| Compound | Space group | Case | Method | Average linear CTE (300–1200 K, MD with a DFT-corrected MLIP) [×10⁻⁶ K⁻¹] | Magnitude of the mean linear thermal expansion coefficient from 300 to 1200 K [×10⁻⁶ K⁻¹] |
|---|---|---|---|---|---|
| NbCuO3 | C2/m, monoclinic | temperature: 1200 | PET-MAD corrected by r2SCAN | 4.8 | 4.8 |